First-principles data

Task: estimate the ωB97X-V result for the product complex of the gas-phase ligand exchange WH2(O)Cl2 + AlH3 → WH3(O)Cl + AlH2Cl (singlet).
Answer: O–Al bond length (additional bond between the reactants) 1.89 angstrom, MBO of the extra O–Al bond between the two reactants 0.61 and q_Hirshfeld (first reactant fragment) -0.04 e